First-principles data

[HSE06 on r2SCAN geometries] In-Ga-Zn oxide (amorphous, 2:1:2 metal atomic ratio), O atom (bonded to 3 In and 1 Ga; 2.82 Å from the defect) at interstitial H (charge -1; as a hydroxyl; nearest metals In at 2.6 Å, In at 2.6 Å, Zn at 2.8 Å, In at 2.9 Å and Zn at 3.1 Å) (remark: such values missed their lab check; a learned potential made the glass; it may ionize in a larger cell; metals trap two of the electrons, and in HSE06 such forms are almost never as stable as charge +1): ¹⁷O quadrupolar coupling constant C_Q = -2.85 MHz
[DD-PBE0 on HSE06 geometries] alpha-Al2O3, V_O-Ga_Al, charge +1, spin 1/2, about C1 symmetry, nucleus: O with 3 Al at 1.85 to 1.98 Å and 1 Ga at 2.03 Å, 2.03 Å from the atom with the most spin (remark: this charge is never the stable one): ¹⁷O hyperfine coupling (Axx + Ayy + Azz)/3 = -24.0 MHz, A_dip(¹⁷O) (A∥ = A_iso + 2A_dip) = -7.48 MHz, ¹⁷O quadrupolar coupling constant CQ = 1.99 MHz, N↑ − N↓ in the atom's Voronoi cell = 0.048 electrons
[transition-state theory on RPBE with PBEsol's prefactor] single Co atom adsorbed at an A-type, square-microfaceted step of Rh(111) (remark: the same calculation in r2SCAN+rVV10 missed its lab check on barriers): hop frequency per pathway along the bottom of the step at 25 °C = 340 s⁻¹, hop frequency per pathway along the bottom of the step at 100 °C = 39000 s⁻¹, hop frequency per pathway along the bottom of the step at 250 °C = 8.9e+06 s⁻¹, hop frequency per pathway along the bottom of the step at 400 °C = 1.8e+08 s⁻¹
[r2SCAN with half a core hole] InGaZnO4 quenched into the amorphous state at 270 K ps⁻¹, O atom (neighbours Zn at 1.96 Å (which has 4 O), Zn at 2.02 Å (4 O), Zn at 2.06 Å (4 O), In at 2.22 Å (5 O)), defect-free, quenched sample 6, 1 eV broadening, energy scale calibrated to ZnO's measured peak (remark: such values missed their lab check; a learned potential made the glass): O K-edge absorption threshold (taken at a cross-section of 0.25 Mb) = 531.48 eV, centre of gravity of the oxygen K-edge X-ray absorption spectrum over 528–548 eV = 538.40 eV, location of the 1st of 3 maxima in the O K-edge absorption cross-section = 534.2 eV, O K-edge NEXAFS peak energy (2nd peak out of 3) = 540.1 eV, energy of the 3rd of 3 peaks in the O K-edge XAS spectrum = 543.9 eV
[ωB97M-V/SMD//B3LYP-D4] aqueous cleavage of the Si-N bond of Si(SiH3)3-NHSiH3 (a cluster model of silicon-rich nitride) by acid hydrolysis with H3O⁺, 3 further explicit waters, etchant at 1 mol/L, associative path (remark: this method missed its lab check): ΔEel(separated reactants → reactant complex) = -41.1 kJ mol⁻¹, relative electronic energy of the adduct intermediate (separated reactants set to zero) = -44.4 kJ mol⁻¹, ΔE(TS2, Si–N cleavage + H transfer) vs. separated reactants = -32.3 kJ mol⁻¹, ΔEel(separated reactants → product complex) = -85.0 kJ mol⁻¹
[DFT-HSE06] β-Ga2O3, Zn_Ga-Fe_Ga, in its lowest form at each charge (remark: the supercell may bias an open shell's anisotropy; not checked against measurements): dE_f/dε for biaxial strain in the (001) plane, tension positive, q = 0 = -13 meV/%, strain derivative of the defect formation energy under uniaxial tension along [100], charge state 0 = -3 meV/%
[RPBE//r2SCAN+rVV10] Si(100)-(2×1) fully terminated by H–Si–Si–OH dimers, all oriented the same way along the row, reaction O-H* + ZrCp(NMe2)3 → O-Zr(C5H5)(NMe2)2* + HNMe2 (first ligand exchange), 1.18 nm² cell (remark: r2SCAN+rVV10 missed its lab check on barriers; a barrierless path may exist; the saddle may be that of another motion): activation energy barrier relative to an intermediate state = 0.25 eV, E(TS) − E(separated reactants) = 0.59 eV, reverse activation energy (largest rise from a minimum to a saddle point) = 0.06 eV, overall barrier height including desorption, max(Ej − Ei) over all states i and later states j = 0.59 eV
[r2SCAN+rVV10 + harmonic transition-state theory on rescaled r2SCAN geometries and vibrations] hexagonal ZrB2 in P6/mmm, no. 191, carbon diffusing interstitially, on the way C takes a site of B and pushes that atom out, in the slowest direction, along [001] (remark: not checked against measurements; most of the impurity would be trapped at vacancies, so a measured diffusivity would be lower): log10 of the diffusion coefficient in m²/s at 100 °C = -39.1, log10 of the diffusion coefficient in m²/s at 400 °C = -24.2, log10 of the diffusion coefficient in m²/s at 800 °C = -17.3, apparent activation energy of the diffusion coefficient at 400 °C = 2.47 eV, log₁₀ of the diffusivity prefactor in m²/s at 400 °C = -5.7